First-principles data

Co₃PtNi₄Si₄ (#6), shear strain of +1.2% between the [010] and [100] directions
functional: SevenNet-0 (machine-learned potential)
strain energy: 0.335 meV atom⁻¹
τ: 0.783 GPa

TiWO₅ (#38), (100)-plane biaxial strain: +1.5%, cell clamped out of plane
functional: MACE-MPA-0 (machine-learned potential)
strain energy: 7.794 meV atom⁻¹
average in-plane stress (σxx + σyy)/2 (tensile > 0): 5.893 GPa

PdSeS (#14), +1% axial strain in the [001] direction
functional: rev-vdW-DF2
remark: doubtful
strain energy: -0.786 meV atom⁻¹

ordered W₀.₈Mo₀.₂C (#8), uniaxially strained by -3% along [010], zero transverse strain
functional: MACE-MPA-0 (machine-learned potential)
strain energy: 24.02 meV atom⁻¹
uniaxial stress (+ tensile, − compressive): -25.96 GPa

GaBiO₄ (#152), (0001) biaxial strain, ε = -1.5%
functional: GGA-PBE
strain energy: 1.242 meV atom⁻¹
average in-plane stress (σxx + σyy)/2 (tensile > 0): -0.523 GPa

ordered Ge₀.₇₅Si₀.₂₅O₂ (#148), (0001)-plane biaxial strain: +2.4%, cell clamped out of plane
functional: rigid-ion Morse (force field)
strain energy: 20.44 meV atom⁻¹
average in-plane stress (σxx + σyy)/2 (tensile > 0): 14.66 GPa

Al4P2AsSb (Pmm2), -2% biaxial strain in the (010) plane
functional: GFN1-xTB (tight binding)
strain energy: 7.231 meV atom⁻¹
average in-plane stress (σxx + σyy)/2 (tensile > 0): -2.602 GPa

δ-TiH₂ (#225), +2.4% axial strain in the [111] direction
functional: PET-MAD-S 1.6 (machine-learned potential)
strain energy: 1.498 meV atom⁻¹
uniaxial stress (+ tensile, − compressive): 2.871 GPa

SnPt2S6 (P-3m1), +1% biaxial strain in the (0001) plane
functional: PET-OMat-S+D3(BJ) (machine-learned potential)
strain energy: 2.260 meV atom⁻¹
average in-plane stress (σxx + σyy)/2 (tensile > 0): 1.879 GPa

Al₆AsP₂Sb₃ (#8), uniaxially strained by +1.6% along [001], zero transverse strain
functional: optB88-vdW
remark: doubtful: it includes the strain energy of another functional's geometry
strain energy: 2.182 meV atom⁻¹

FeCo₂Ni₄Au (#25), (100) biaxial strain, ε = -1%
functional: MACE-MPA-0 (machine-learned potential)
strain energy: 1.914 meV atom⁻¹
average in-plane stress (σxx + σyy)/2 (tensile > 0): -2.614 GPa

HfSSe (P3m1), +4.5% shear strain between [1-100] and [0001]
functional: SevenNet-l3i5+D3(BJ) (machine-learned potential)
strain energy: 2.333 meV atom⁻¹
τ: 0.737 GPa